Calculated properties

Pt2Ga13 [P-1] was studied in DFT-r2SCAN, where its E<sub>f</sub> equals -0.17 eV per atom.
Tc<sub>2</sub>ScO<sub>8</sub>Cl [P-3m1, no. 164] was studied in r²SCAN shifted to the HSE06 gap, where its photon energy hν at the 1 per micron onset of direct absorption equals 3.18 eV, its computed offset of the absorption onset above the band gap equals 0.33 eV, its photon energy hν at the 10 per micron onset of direct absorption equals 3.28 eV, its α<sub>dir</sub>(589 nm) equals 0.00 per μm and its maximum theoretical PV efficiency for a 0.5-micrometer-thick absorber (direct absorption only) equals 2.6 %.
Within DFT-r2SCAN, KSH [P2<sub>1</sub>/m, no. 11] is found to have a density of states effective mass for electrons of 0.43 m_0, a N<sub>C</sub> (300 K) of 7.1e+18 cm^-3, an E<sub>CB2</sub> − E<sub>CB1</sub> of 0.42 eV, an effective mass of a hole (m*<sub>h</sub>) of 2.0 m_0, a hole DOS mass m<sub>dh</sub> of 2.4 m_0 and a 300 K effective density of valence-band states N<sub>V</sub> of 9.4e+19 cm^-3.
WGaCdO<sub>5</sub> [C2/c, no. 15] was studied in r²SCAN+U shifted to the HSE06 gap, where its computed offset of the absorption onset above the band gap equals 0.59 eV, its photon energy hν at the 10 per micron onset of direct absorption equals 3.92 eV, its α<sub>dir</sub>(589 nm) equals 3.9 per μm and its maximum theoretical PV efficiency for a 0.5-micrometer-thick absorber (direct absorption only) equals 16.4 %.
C8H15N3O2S [P-1] was studied in r²SCAN+rVV10, where its density of states effective mass for electrons equals 5.3 m_0, its N<sub>C</sub> (300 K) equals 3e+20 cm^-3, its E<sub>CB2</sub> − E<sub>CB1</sub> equals 0.11 eV, its hole DOS mass m<sub>dh</sub> equals 13 m_0, its 300 K effective density of valence-band states N<sub>V</sub> equals 1.2e+21 cm^-3 and its energy separation ΔE to the next valence band equals 0.04 eV.
C<sub>9</sub>H<sub>10</sub>F<sub>6</sub>O<sub>5</sub> [P2<sub>1</sub>, no. 4] was studied in r²SCAN+rVV10, where its hole eff. mass (2° from [101]) equals 6.4 m_0 and its b-axis hole effective mass equals 12 m_0.
AuCa<sub>3</sub>N [Pnma, no. 62] was studied in DFT-r2SCAN, where its CIELAB lightness equals 46, its CIELAB a* (+ red, − green) equals 11, its b* value equals -25 and its CIE 1976 a,b chroma equals 27.
Nb<sub>3</sub>In<sub>2</sub>F<sub>9</sub> [C2/m, no. 12] was studied in DFT-HSE06, where its computed minimum direct energy gap equals 2.06 eV and its computed energy gap including spin-orbit interaction equals 2.01 eV.